{"compound": "Hf2CS MAX phase(0001) surface", "space_group": "P63/mmc", "method": "r2SCAN+rVV10", "surface energy [J/m^2]": 1.91}
{"compound": "ZrMgO3", "space_group": "R-3", "method": "r²SCAN", "density ρ [g/cm3]": 4.68, "formation energy ΔEcp relative to the most competing phases [meV/atom]": 70, "cohesive energy (E_coh) [eV/atom]": 6.55}